| compound | space group | functional | E$_{form}$ [eV atom⁻¹] |
|---|---|---|---|
| monoclinic Ag$_3$CuF$_6$ | No. 14 | r2SCAN | -1.45 |
| monoclinic Cu$_2$NiWS$_6$ | No. 4 | r2SCAN+rVV10 | -0.45 |
| triclinic Cu$_3$NiO$_5$ | No. 2 | r2SCAN+U | -0.83 |
| trigonal NiGaTe$_2$ | No. 164 | r2SCAN+rVV10 | -0.32 |
| orthorhombic Ga$_3$Br$_5$ | No. 59 | r2SCAN+rVV10 | -0.76 |
| orthorhombic W$_3$CrPt$_8$ | No. 69 | r2SCAN | -0.34 |
| rhombohedral YAl(BO$_3$)$_2$ | No. 148 | r2SCAN+U | -3.25 |
| trigonal Fe$_7$Ti$_4$O$_{18}$ | No. 143 | r2SCAN+U | -2.25 |